{"compound": "Si(100)-(2×1) with coadsorbed NH2 and H (one pair per dimer, all NH2 along one edge of the dimer row)", "system": "band of the symmetric C-H stretch of CH3 bonded to Si (3 modes per cell) at the reacting site after the step N-H* + SiMe3(NMe2) → N-SiMe3* + HNMe2, cell area 1.2 nm²", "method": "rev-vdW-DF2", "remark": "the product may have lower forms", "mean harmonic wavenumber weighted by IR intensity [cm^-1]": 2926}
{"compound": "low-cristobalite SiO2(101) (single-silanol coverage: 4.9 nm⁻²)", "system": "band of the Si-O stretch of OH bonded to Hf and Si (mixed with the motion of the slab's own bonds; one mode per cell) at the reacting site after the step O-HfCl3* + H2S → O-HfCl2(SH)* + HCl (earlier: HfCl4 binds at O-H and loses Cl as HCl), cell area 1.6 nm²", "method": "rev-vdW-DF2", "remark": "such values missed their lab check in r2SCAN+rVV10; the product may have lower forms", "ω_harm [cm^-1]": 795}